Computed values

## Ni2As2O7 (space group C2/m), at p = 15 GPa
PET-OMat-S (machine-learned potential) results
lowest zone-center optical phonon frequency (negative if imaginary): -139.7 cm⁻¹

## Li2KInCl6 (space group R-3)
MACE-MPA-0 (machine-learned potential) results
lowest zone-center optical phonon frequency (negative if imaginary): 68.40 cm⁻¹

## AlIn4As3Sb2 (space group R3m), (0001) in-plane biaxial strain of +0.75%
r2SCAN meta-GGA results
lowest zone-center optical phonon frequency (negative if imaginary): 29.13 cm⁻¹

## Pb3InO (space group Pm-3m)
GGA-PBEsol results
lowest zone-center optical phonon frequency (negative if imaginary): 37.69 cm⁻¹

## Rb4SSe (space group P4/mmm), (001) in-plane biaxial strain of +1%
GGA-PBEsol results
lowest zone-center optical phonon frequency (negative if imaginary): 47.03 cm⁻¹
average electronic part of the relative permittivity: 3.335
polarization-averaged long-wavelength refractive index: 1.826
extraordinary minus ordinary refractive index: -0.001

## SnCaN2O8 (space group C2/m)
r2SCAN meta-GGA results
lowest zone-center optical phonon frequency (negative if imaginary): -123.8 cm⁻¹

## Cd3Be3S2Se4 (space group P3m1)
r²SCAN+D3(BJ)-ATM results
lowest zone-center optical phonon frequency (negative if imaginary): 24.91 cm⁻¹
average electronic part of the relative permittivity: 5.833
polarization-averaged long-wavelength refractive index: 2.415

## lithium vanadium telluride (LiVTe2) (space group P6_3/mmc), (0001) in-plane biaxial strain of +1%
PET-OMAD-S (machine-learned potential) results
lowest zone-center optical phonon frequency (negative if imaginary): 46.10 cm⁻¹

## Sc3PdAg2 (space group P4/mmm)
GGA-PBEsol results
lowest zone-center optical phonon frequency (negative if imaginary): 75.57 cm⁻¹
phonon-limited basal-plane resistivity at room temperature: 20.47 μΩ·cm
ρph(300 K) along c: 26.27 μΩ·cm
λe-ph: 0.421
mean free path of electrons at room temperature: 4.616 nm

## β-Li3Sb, +3.6% shear, axes [110] and [001]
SevenNet-0 (machine-learned potential) results
lowest zone-center optical phonon frequency (negative if imaginary): 137.4 cm⁻¹

## chalcopyrite InAgSe2 (space group I-42d)
r2SCAN meta-GGA results
lowest zone-center optical phonon frequency (negative if imaginary): 24.21 cm⁻¹

## intermetallic TaVNbRu (space group P4mm)
MACE-MPA-0 (machine-learned potential) results
lowest zone-center optical phonon frequency (negative if imaginary): 131.2 cm⁻¹